{"compound": "Na2RaFeV2O8", "space_group": "C2/m, monoclinic", "method": "r2SCAN+U", "on-site magnetic moment m_Fe [μB]": 3.46, "on-site magnetic moment m_V [μB]": 0.04}
{"compound": "NbAlB4", "space_group": "Immm, orthorhombic", "method": "DFT-r2SCAN", "remark": "metallic, and in good metals electrons carry most of the heat", "ratio of bulk to shear moduli (K/G)": 1.36, "longitudinal sound velocity v_L [km s⁻¹]": 9.71, "v_t [km s⁻¹]": 5.92, "average speed of sound [km s⁻¹]": 6.54, "Debye characteristic temperature [K]": 939, "minimum phonon thermal conductivity [W/(m K)]": 2.8}
{"compound": "double perovskite La2CuIrO6", "space_group": "P-1, triclinic", "method": "DFT-r2SCAN", "K_0 [GPa]": 150}
{"compound": "ytterbium diboride", "space_group": "P6/mmm, hexagonal", "method": "DFT-r2SCAN", "bandwidth of hyperbolic dispersion [eV]": 0.00, "average imaginary part of the interband relative permittivity (800–2500 nm)": 28}
{"compound": "La2MgNiO6", "space_group": "R-3, rhombohedral", "method": "r2SCAN+U", "average Bader volume of La [Å³]": 17.1, "average Bader volume of Mg [Å³]": 4.2, "average Bader volume of Ni [Å³]": 6.4, "average Bader volume of O [Å³]": 11.5}
{"compound": "BaCeAgSe3", "space_group": "Cmcm, orthorhombic", "method": "r2SCAN+rVV10", "depth of the other spin channel's band edge below the valence band maximum [eV]": 1.07, "opposite-spin conduction band edge above the CBM [eV]": 0.12}
{"compound": "La3BiMn8O20", "space_group": "Pm, monoclinic", "method": "r2SCAN+U", "computed minimum direct band gap [eV]": 1.74, "computed E_g (with SOC) [eV]": 1.71}
{"compound": "NaUO2Cl2", "space_group": "Amm2, orthorhombic", "method": "r2SCAN+U", "magnetization M [μB per atom]": 0.0}
{"compound": "Ti2PdC", "space_group": "Cmcm, orthorhombic", "method": "DFT-r2SCAN", "N_3d(E_F) of Ti in states/(eV·Ti atom)": 1.02, "N_4d(E_F) of Pd in states/(eV·Pd atom)": 0.24, "N_2p(E_F) of C in states/(eV·C atom)": 0.080}
{"compound": "SrMgIn2Ga2", "space_group": "P-3m1", "method": "DFT-r2SCAN", "remark": "metallic, and in good metals electrons carry most of the heat", "ratio of bulk to shear moduli (K/G)": 3.69, "longitudinal sound velocity v_L [km s⁻¹]": 3.17, "v_t [km s⁻¹]": 1.41, "average speed of sound [km s⁻¹]": 1.60, "Debye characteristic temperature [K]": 164, "minimum phonon thermal conductivity [W/(m K)]": 0.40}
{"compound": "ScZr3Zn8", "space_group": "R3m", "method": "DFT-r2SCAN", "single-crystal elastic constant C11 [GPa]": 200, "single-crystal elastic constant C12 [GPa]": 62.5, "single-crystal elastic constant C13 [GPa]": 59.4, "single-crystal elastic constant C33 [GPa]": 202, "single-crystal elastic constant C44 [GPa]": 66.7, "single-crystal elastic constant C14 [GPa]": -3.1}
{"compound": "BaCu9Sn4", "space_group": "I4/mcm, tetragonal", "method": "DFT-r2SCAN", "average volume per atom [A^3/atom]": 17}